{"formula": "B6N5As", "sg": "P-6m2", "xc": "GFN1-xTB (tight binding)", "remark": "doubtful: it relaxed to a cell whose proportions differ from the given one's by over 8%", "bulk elastic modulus [GPa]": 130}
{"formula": "ordered ZnSnP1.5As0.5", "sg": "C2", "xc": "PET-MAD-S 1.6 (machine-learned potential)", "bulk elastic modulus [GPa]": 64}
{"formula": "MoSSe", "sg": "P6_3mc", "xc": "GFN1-xTB (tight binding)", "remark": "doubtful: it relaxed to a cell whose proportions differ from the given one's by over 8%", "bulk elastic modulus [GPa]": 49}
{"formula": "CdAgPO4", "sg": "Cmcm", "xc": "MACE-MPA-0+D3(BJ) (machine-learned potential)", "bulk elastic modulus [GPa]": 105}